| Formula | Symmetry | System | Theory | Remark | Result |
|---|---|---|---|---|---|
| monoclinic ordered Sn0.5Ge6.5C | Cm, No. 8 | Al-on-Ge substitution (AlGe) (site 1 of 13), substituted fraction x = 1/39 | LDA | - | electronic density of states near the Fermi level (within about 0.4 eV) 0.104 states/eV per atom |
| orthorhombic B6N5P | Pmm2, No. 25 | neutral P vacancy defect (VP), pure-element reservoirs, 48-atom supercell | vdW-DF3-opt2 | doubtful: it includes the strain energy of another functional's geometry | E_form 0.6 eV |